DFT results

1. Ru$_4$Zn$_2$GaGe (space group P4/mmm): r²SCAN+D3(BJ) electronic density of states near the Fermi level (within about 0.4 eV) 0.970 states/eV per atom
2. HfMnIr$_2$Co$_2$Al$_2$ (space group P$\bar{4}$m2), $\mathrm{Ga_{Al}}$ defect (8-fold site), 1 of 8 replaced: r²SCAN electronic density of states near the Fermi level (within about 0.4 eV) 0.250 states/eV per atom, spin polarisation near the Fermi level 45.08 %, net μ$_{spin}$ per cell 20.19 μ_B, largest local spin magnetic moment μ$_{spin}$ 3.420 μ_B
3. Co2PtPd (space group P4/mmm), Li substituting for Pd, 25% Li: optB88-vdW electronic density of states near the Fermi level (within about 0.4 eV) 1.215 states/eV per atom, spin polarisation near the Fermi level -63.15 %, net μ$_{spin}$ per cell 16.16 μ_B, largest local spin magnetic moment μ$_{spin}$ 1.785 μ_B
4. Hf$_2$TiTaN (space group P4/mmm): vdW-DF3-opt1 electronic density of states near the Fermi level (within about 0.4 eV) 0.759 states/eV per atom
5. TaMoS4 (space group Pc): r²SCAN+D3(BJ) electronic density of states near the Fermi level (within about 0.4 eV) 0.437 states/eV per atom
6. PtV2S6, Sn substituting for V in a sheet, 1 in 6: GGA-PBEsol electronic density of states near the Fermi level (within about 0.4 eV) 0.302 states/eV per atom
7. Sr2CaNi7B2 (space group C2/m), Pt substituting for Ni (6-fold site), 1 in 21: BEEF-vdW electronic density of states near the Fermi level (within about 0.4 eV) 0.373 states/eV per atom
8. Fe$_{11}$Si$_5$ (space group Pm$\bar{3}$m): HISS electronic density of states near the Fermi level (within about 0.4 eV) 0.277 states/eV per atom, spin polarisation near the Fermi level -22.67 %, largest local spin magnetic moment μ$_{spin}$ 3.224 μ_B
9. fluorite-type PtAl$_2$ (space group Fm$\bar{3}$m), $\mathrm{Sb_{Pt}}$ defect, 1 of 16 replaced: GGA-PBEsol electronic density of states near the Fermi level (within about 0.4 eV) 0.364 states/eV per atom
10. YZrAs (space group P4/nmm): SG4 electronic density of states near the Fermi level (within about 0.4 eV) 0.798 states/eV per atom
11. La$_2$RuAgC (space group P4/mmm): r²SCAN electronic density of states near the Fermi level (within about 0.4 eV) 0.493 states/eV per atom
12. TiCrGa$_6$ (space group P4/mmm): GGA-PBEsol electronic density of states near the Fermi level (within about 0.4 eV) 0.400 states/eV per atom, spin polarisation near the Fermi level 3.48 %, largest local spin magnetic moment μ$_{spin}$ 1.908 μ_B
13. Mg3YSc3 (space group P63/m): HSE electronic density of states near the Fermi level (within about 0.4 eV) 1.009 states/eV per atom
14. Ni2In3 (space group P-3m1), Fe substituting for In (11-fold site), 1 in 18: r²SCAN electronic density of states near the Fermi level (within about 0.4 eV) 0.378 states/eV per atom, spin polarisation near the Fermi level -8.71 %, largest local spin magnetic moment μ$_{spin}$ 3.344 μ_B
15. YRhNiB$_2$C (space group I$\bar{4}$m2): vdW-DF2 electronic density of states near the Fermi level (within about 0.4 eV) 0.219 states/eV per atom
16. Sr2MnPt3Si4 (space group P-4m2), Ga substituting for Si (site 3 of 3), 25% Ga: GGA-PBEsol electronic density of states near the Fermi level (within about 0.4 eV) 0.545 states/eV per atom, spin polarisation near the Fermi level -9.93 %, net μ$_{spin}$ per cell 2.527 μ_B, largest local spin magnetic moment μ$_{spin}$ 2.853 μ_B